Computed values

| formula | symmetry | case | method | electronic DOS in a window of about ±0.2 eV centered on the Fermi energy [states/eV per atom] | average band velocity magnitude at EF [10⁵ m/s] | spin polarisation near the Fermi level [%] | highest spin moment of any atom [Bohr magnetons] | measured |
|---|---|---|---|---|---|---|---|---|
| FePd3 | Pm-3m | cell parameters taken from Ni3Fe | revPBE | 0.786 | 3.125 | -49.77 | 2.935 | unstrained FePd3 (Cu3Au type, Pm-3m): ordered moment = 2.86 μB (for Fe) |